crystal, symmetry, theory, result
TlFe2Cl6, C2, r2SCAN+U+rVV10, Cl 3p-band center vs. VBM (occupied states) -2.63 eV
Cs2NpI4Cl2, C2/m, r2SCAN+U, I 5p-band center vs. VBM (occupied states) -0.98 eV; electron occupation of the 3p subshell per chlorine atom 5.4; Cl 3p-band center vs. VBM (occupied states) -2.26 eV
Ba2TiSe2S2, I4/mmm, r2SCAN+rVV10, S 3p-band center vs. VBM (occupied states) -2.75 eV
ThBr3Cl, C2/m, r2SCAN+rVV10, Cl 3p-band center vs. VBM (occupied states) -1.49 eV
TlErP2Se6, P21, r2SCAN+rVV10, Se 4p-band center vs. VBM (occupied states) -2.64 eV
K2Dy4Cu4S9, C2/m, DFT-r2SCAN, S 3p-band center vs. VBM (occupied states) -3.25 eV
La3CrS6, Pnnm, DFT-r2SCAN, S 3p-band center vs. VBM (occupied states) -2.44 eV
Cs3NaU3Se8, R-3m, r2SCAN+rVV10, Se 4p-band center vs. VBM (occupied states) -2.42 eV
CdGaBrCl4, C2/m, r2SCAN+rVV10, Br 4p-band center vs. VBM (occupied states) -1.31 eV; electron occupation of the 3p subshell per chlorine atom 5.4; Cl 3p-band center vs. VBM (occupied states) -1.89 eV
K3Tl4InBr8, R-3m, r2SCAN+rVV10, In 5s-band center vs. VBM (occupied states) -2.80 eV; electron occupation of the 5p subshell per indium atom 0.9; electron occupation of the 4p subshell per bromine atom 5.5; Br 4p-band center vs. VBM (occupied states) -2.66 eV
Na2AcScTe4, P2/m, r2SCAN+rVV10, Te 5s-band center vs. VBM (occupied states) -10.06 eV; electron occupation of the 5p subshell per tellurium atom 4.8; Te 5p-band center vs. VBM (occupied states) -1.68 eV
SbI5Cl6, P-1, r2SCAN+rVV10, Cl 3p-band center vs. VBM (occupied states) -2.61 eV
Cs2SiTeS2, C2/m, r2SCAN+rVV10, Te 5p-band center vs. VBM (occupied states) -0.90 eV; electron occupation of the 3p subshell per sulfur atom 4.8; S 3p-band center vs. VBM (occupied states) -2.37 eV
Cu2CdSiTe2S2, C2, DFT-r2SCAN, Te 5s-band center vs. VBM (occupied states) -11.62 eV; electron occupation of the 5p subshell per tellurium atom 4.6; Te 5p-band center vs. VBM (occupied states) -3.09 eV; electron occupation of the 3p subshell per sulfur atom 4.8; S 3p-band center vs. VBM (occupied states) -4.38 eV
Ba2GeSe4, P21/m, r2SCAN+rVV10, Se 4p-band center vs. VBM (occupied states) -1.80 eV
KBePuSe3, P21/m, r2SCAN+rVV10, Se 4p-band center vs. VBM (occupied states) -2.81 eV
Cs2AgYI6, Fm-3m, r2SCAN+rVV10, I 5p-band center vs. VBM (occupied states) -1.45 eV
CsSbBr6, C2/m, r2SCAN+rVV10, Br 4p-band center vs. VBM (occupied states) -1.41 eV
TlCuZrTe3, P21/m, r2SCAN+rVV10, Zr 4d-band center vs. VBM (occupied states) -2.88 eV; electron occupation of the 5s subshell per tellurium atom 1.8; Te 5s-band center vs. VBM (occupied states) -11.38 eV; electron occupation of the 5p subshell per tellurium atom 4.5; Te 5p-band center vs. VBM (occupied states) -2.88 eV
KPSe2S, Immm, r2SCAN+rVV10, S 3p-band center vs. VBM (occupied states) -3.68 eV
Ba2Pa(SH)S4, Cmc21, r2SCAN+rVV10, H 1s-band center vs. VBM (occupied states) -5.45 eV; electron occupation of the 3p subshell per sulfur atom 4.8; S 3p-band center vs. VBM (occupied states) -1.61 eV
BaLaAgSe3, Pnma, r2SCAN+rVV10, La 4f-band center vs. VBM (occupied states) -1.30 eV; electron occupation of the 4p subshell per selenium atom 5.0; Se 4p-band center vs. VBM (occupied states) -2.16 eV
La2AgGaTe5, Cmc21, r2SCAN+rVV10, Ga 4s-band center vs. VBM (occupied states) -6.97 eV; electron occupation of the 4p subshell per gallium atom 1.9; electron occupation of the 5s subshell per tellurium atom 1.7; Te 5s-band center vs. VBM (occupied states) -10.79 eV; electron occupation of the 5p subshell per tellurium atom 4.4; Te 5p-band center vs. VBM (occupied states) -2.32 eV
Rb2EuI4, Pbam, r2SCAN+rVV10, I 5p-band center vs. VBM (occupied states) -3.58 eV